First-principles data

1. reaction Mo((CH3)3CN)2(N(CH3)2)2* + H* → Mo((CH3)3CN)2(N(CH3)2)* + HN(CH3)2* on Mo(321): harmonic transition-state theory on optB88-vdW//rev-vdW-DF2 (remark: the same calculation in rev-vdW-DF2 missed its lab check on barriers; only an estimate, as no saddle converged) common logarithm of the rate constant of the forward reaction in s⁻¹ per site, at 200 °C and unit coverages -5.6, common logarithm of the rate constant of the forward reaction in s⁻¹ per site, at 300 °C and unit coverages -2.5, common logarithm of the rate constant of the forward reaction in s⁻¹ per site, at 400 °C and unit coverages -0.4, log10 of the backward rate constant in site⁻¹ s⁻¹ at 300 °C and unit coverages -13.6
2. Si44O66 model of amorphous SiOₓ with x = 1.5, reaction Si-Si + NH3 → Si-NH2 + H-Si of one molecule with one Si-Si bond, at one 2.33 Å bond picked as typical, with the attacked Si bonded to 3 O and 1 Si, and the leaving Si to 1 O and 3 Si at angles of 104°, 108° and 114° to the bond, in the product: r2SCAN+rVV10 (remark: the glass is a bond-switching model) separation between the attacked Si and the departing Si 4.08 Å, interatomic distance from the attacked Si center to the N of the reacting molecule 1.71 Å, separation between the incoming molecule's N and the transferred H 4.54 Å, interatomic distance between the departing Si and the migrating H 1.51 Å